Crystal & Case & Functional & Remark & Energy of the heaped or upright form relative to the flat-lying form [eV] \\
\hline
6-atom rhenium nucleus on the clean GaN(10-10) surface & unreacted adsorbed state & r²SCAN+rVV10 & this method missed its lab check; a larger cell may hold a lower, longer shape; rests on an intact structure that is metastable against reacting with the surface; the flat form isn't level & 0.78 \\